Formula	System	Theory	Remark	Result
RuO(C6H6)* fragmentation step giving RuO* + C6H6* on an Ru(10-11) slab	-	harmonic transition-state theory on r²SCAN+rVV10//rev-vdW-DF2	the same calculation in rev-vdW-DF2 missed its lab check on barriers; close to its periodic image, so may depend on the cell's size	decadic logarithm of the forward rate coefficient in s⁻¹ at 200 °C 11.2; decadic logarithm of the forward rate coefficient in s⁻¹ at 300 °C 11.4; decadic logarithm of the forward rate coefficient in s⁻¹ at 400 °C 11.5; log10 of the reverse reaction rate per site in s⁻¹ at unit coverages and 300 °C 7.8
CH4* → CH3* + H* on Mo(110) precovered with 7.1 × 10¹⁴ CH3 cm⁻²	cell cross-section 1.12 nm^2	harmonic transition-state theory on rev-vdW-DF2	this method missed its lab check on clean surfaces' barriers; the layer rearranges into a higher form than its reference, and a lower one may exist	decadic logarithm of the forward rate coefficient in s⁻¹ at 200 °C -0.8; decadic logarithm of the forward rate coefficient in s⁻¹ at 300 °C 1.0; decadic logarithm of the forward rate coefficient in s⁻¹ at 400 °C 2.3; log10 of the reverse reaction rate per site in s⁻¹ at unit coverages and 300 °C 4.1; common logarithm of the reaction probability per surface collision from the gas phase at 300 °C, layer blocking not included -10.9
the reaction CH2CHCH* + O* → CHCHCH* + OH* on Rh(211)	-	harmonic transition-state theory on RPBE//rev-vdW-DF2	-	log10 of the forward rate constant in site⁻¹ s⁻¹ at 200 °C and unit coverages -0.6; log10 of the forward rate constant in site⁻¹ s⁻¹ at 300 °C and unit coverages 1.7; log10 of the forward rate constant in site⁻¹ s⁻¹ at 400 °C and unit coverages 3.4; log10 of the reverse reaction rate per site in s⁻¹ at unit coverages and 300 °C -0.3
IrH(PF3)* fragmentation step giving IrH* + PF3* on an Ir(111) slab	-	harmonic transition-state theory on RPBE//rev-vdW-DF2	an earlier saddle may be higher	decadic logarithm of the forward rate coefficient in s⁻¹ at 200 °C 1.8; decadic logarithm of the forward rate coefficient in s⁻¹ at 300 °C 3.6; decadic logarithm of the forward rate coefficient in s⁻¹ at 400 °C 4.9; log10 of the reverse reaction rate per site in s⁻¹ at unit coverages and 300 °C 5.9